First-principles data

With PBEsol ΔSCF on r²SCAN+rVV10 geometries, we obtain for a surface As atom (bonded to 3 Ga, and to Si of the adsorbate; 0.3 Å below the adsorbate-free surface's top heavy atom) beside the adsorbed product of the step Si2Cl6 → SiCl3* + SiCl3* (SiCl3 = trichlorosilyl) on bare GaAs(110) (coverage 0.74 per nm²) (remark: its lab check passed, but had no case like this; its calibration, in a metal, may not carry over; the product may have lower forms) an As 3d5/2 binding energy (referenced to the vacuum level of the adsorbate-free surface, calibrated to one measured line) of 46.43 eV.
Calculations on a surface As atom (bonded to 2 Ga and In, and to C of the adsorbate; 0.4 Å below the adsorbate-free surface's top heavy atom) beside intact adsorbed hexafluoroacetylacetone (enol) on bare In0.5Ga0.5As(110) (coverage 0.69 per nm²) with PBEsol ΔSCF on r²SCAN+rVV10 geometries (remark: its lab check passed, but had no case like this; the alloy is an ordered stand-in; its calibration, in a metal, may not carry over) yield an As 3d5/2 binding energy (referenced to the vacuum level of the adsorbate-free surface, calibrated to one measured line) of 46.20 eV.
Calculations on an As atom (bonded to 3 H, and to Al of the surface) of intact adsorbed AsH3 on a-Al2O3 (7.2 F/nm²) (areal coverage of 0.90 per square nanometer) with PBEsol ΔSCF on r²SCAN+rVV10 geometries (remark: its lab check passed, but had no case like this; one small patch, and a learned potential made the glass; the surface is metastable, as it has a lower form; its calibration, in a metal, may not carry over) yield an As 3d5/2 binding energy (referenced to the vacuum level of the adsorbate-free surface, calibrated to one measured line) of 49.97 eV.